With r2SCAN, we obtain for SrCa2MgAg4 (R-3m) a reflectance (450 nm) of 73 %, a reflectance (550 nm) of 71 %, a reflectance (633 nm) of 71 % and a reflectance (650 nm) of 72 %.
With r2SCAN, we obtain for CaIn5 (Cmmm) a reflectance (450 nm) of 81 %, a reflectance (550 nm) of 81 %, a reflectance (633 nm) of 82 % and a reflectance (650 nm) of 82 %.
With r2SCAN, we obtain for La5N4F (Immm) a reflectance (450 nm) of 19 %, a reflectance (550 nm) of 13 %, a reflectance (633 nm) of 5 % and a reflectance (650 nm) of 4 %.
With r2SCAN, we obtain for Ti2AlC MAX phase a reflectance (450 nm) of 48 %, a reflectance (550 nm) of 44 %, a reflectance (633 nm) of 43 % and a reflectance (650 nm) of 44 %.
Calculations on Ba4Pd3Ge (Pmm2) with r2SCAN yield a reflectance (450 nm) of 41 %, a reflectance (550 nm) of 43 %, a reflectance (633 nm) of 41 % and a reflectance (650 nm) of 41 %.
Calculations on La2YPd2 (P4/mbm) with r2SCAN yield a reflectance (450 nm) of 50 %, a reflectance (550 nm) of 53 %, a reflectance (633 nm) of 55 % and a reflectance (650 nm) of 56 %.
With r2SCAN, we obtain for HfZrFeNi (F-43m) a reflectance (450 nm) of 44 %, a reflectance (550 nm) of 50 %, a reflectance (633 nm) of 50 % and a reflectance (650 nm) of 49 %.
With r2SCAN, we obtain for ordered Zr0.5Ti0.5Fe (P4/mmm) a reflectance (450 nm) of 51 %, a reflectance (550 nm) of 50 %, a reflectance (633 nm) of 50 % and a reflectance (650 nm) of 50 %.